Calculated properties

lanthanum indium selenide (La$_{6}$InSe$_{8}$) (Fm$\bar{3}$m) was studied in HSE06 hybrid DFT, where its bulk elastic modulus equals 61 GPa.